Computed values

| compound | symmetry | functional | remark | result |
|---|---|---|---|---|
| Nd2Tl | #194 | DFT-r2SCAN | 4f levels left out | Fermi-level density of states g(E_F) in the presence of SOC 0.83 per eV per atom |
| Ba2MgNpO6 | Fm-3m | r2SCAN+U | - | mean atoms-in-molecules (AIM) basin volume for Ba 22.4 Å3; mean atoms-in-molecules (AIM) basin volume for Mg 4.7 Å3; mean atoms-in-molecules (AIM) basin volume for Np 13.3 Å3; mean atoms-in-molecules (AIM) basin volume for O 13.8 Å3 |
| Zr3Au4Zn2 | #12 | DFT-r2SCAN | - | second-order elastic constant C11 197 GPa; second-order elastic constant C12 105 GPa; second-order elastic constant C13 117 GPa; second-order elastic constant C22 264 GPa; second-order elastic constant C23 95.8 GPa; second-order elastic constant C33 177 GPa |
| CaIr2Ge2 | #139 | DFT-r2SCAN | - | unscreened plasma frequency 4.34 eV; root-mean-square Fermi velocity 7.20 ×10⁵ m/s; resistivity–mean free path product (ρλ) 19.1 ×10⁻¹⁶ Ω m²; minimum plasma frequency 3.85 eV; maximum Drude plasma frequency 5.18 eV; ρλ along the most favorable axis 14.4 ×10⁻¹⁶ Ω m² |